DFT results

Q: What does GAM give for a neutral Pd vacancy in ScPdAuAg in I-4m2 (32-atom cell, from the pure elements) (remark: doubtful: it includes the strain energy of another functional's geometry)?
A: The formation energy E_f is 2.14 eV.

Task: estimate the r2SCAN result for a neutral vacancy on the Hf sublattice (V_Hf) in HfIrRhSn in I-4m2, #119 (relative to the pure elements, supercell of 32 atoms).
Answer: formation energy E_f 2.64 eV

Task: estimate the PET-OMAD-S (machine-learned potential) result for a neutral vacancy on the Cu sublattice (V_Cu) (next to 3 Ag and 9 Cu) in Ag4Cu3 in R-3m, #166 (supercell size: 28 atoms, chemical potential limit: Cu-rich).
Answer: formation energy E_f 1.03 eV

Q: What does vdW-DF2 give for a neutral vacancy on the W sublattice (V_W) (site 1 of 4) in W2SSe3 in P3m1, #156 (relative to the pure elements, supercell of 48 atoms) (remark: doubtful: it includes the strain energy of another functional's geometry)?
A: The formation energy E_f is 3.23 eV.

Task: estimate the PET-OMat-S (machine-learned potential) result for a neutral Te interstitial in Pb2SnSeTe2 in P3m1 (24-atom cell, from the pure elements).
Answer: formation energy E_f 2.01 eV

Q: What does PBEsol give for a neutral native P interstitial (P_i) in YNi2GeP in I4mm, #107 (relative to the pure elements, supercell of 25 atoms)?
A: The formation energy E_f is 3.19 eV.

Task: estimate the BLYP result for a neutral vacancy on the Bi sublattice (V_Bi) in NaGeBiTe3 in P3m1, #156 (relative to the pure elements, supercell of 24 atoms) (remark: doubtful: it includes the strain energy of another functional's geometry).
Answer: formation energy E_f 1.80 eV

Task: estimate the r2SCAN+SOC result for a neutral Ti-on-Mo antisite (Ti_Mo) in TiTaMo2Co12 in P-6m2, #187 (relative to the pure elements, supercell of 48 atoms) (remark: doubtful: it includes the strain energy of another functional's geometry).
Answer: formation energy E_f -0.87 eV

Task: estimate the HSE06 result for a neutral vacancy on the S sublattice (V_S) in BaHSI in P63mc, #186 (relative to the pure elements, supercell of 32 atoms).
Answer: formation energy E_f 2.32 eV

Task: estimate the HSE06 result for neutral N at an interstitial site (N_i) in Y3Sc3IrTe2 in P31m, #157 (relative to the pure elements, supercell of 27 atoms) (remark: doubtful: it includes the strain energy of another functional's geometry).
Answer: formation energy E_f -2.66 eV

Q: What does HSE06 give for a neutral vacancy on the Si sublattice (V_Si) (site 2 of 3) in Ca2Pt3NiSi4 in P-4m2, #115 (relative to the pure elements, supercell of 30 atoms) (remark: doubtful: it includes the strain energy of another functional's geometry)?
A: The formation energy E_f is 1.40 eV.

Q: What does r2SCAN give for a neutral vacancy on the Sb sublattice (V_Sb) (site 4 of 4) in GaAl3Sb4 in Cc, #9 (relative to the pure elements, supercell of 32 atoms)?
A: The formation energy E_f is 3.79 eV.

Q: What does BEEF-vdW give for neutral C at an interstitial site (C_i) in NbWCo6 in P-6m2, #187 (relative to the pure elements, supercell of 24 atoms) (remark: doubtful: it includes the strain energy of another functional's geometry)?
A: The formation energy E_f is 1.26 eV.

Q: What does HSE06 give for a neutral vacancy on the C sublattice (V_C) (site 3 of 3) in TaNbCN in P3m1, #156 (relative to the pure elements, supercell of 48 atoms) (remark: doubtful: it includes the strain energy of another functional's geometry)?
A: The formation energy E_f is 1.25 eV.

Task: estimate the PBEsol result for a neutral vacancy on the Fe sublattice (V_Fe) in Fe2Co3 in I4/mmm, #139 (supercell size: 25 atoms, chemical potential limit: Fe-rich).
Answer: formation energy E_f 1.99 eV

Task: estimate the N12 result for a neutral Pt-on-Hf antisite in Hf2Pt9Ga in P4/mmm (24-atom cell, from the pure elements) (remark: doubtful: it includes the strain energy of another functional's geometry).
Answer: formation energy E_f 4.97 eV